DFT results

LAK predicts that PtAuAl4 (P4/mmm) has a cell volume per atom of 17.9 Å³/atom.